Formula, Symmetry, Method, Energy of cohesion [eV atom⁻¹]
triclinic ordered BaSe1.5S0.5, "P1, #1", AFQMC, 4.030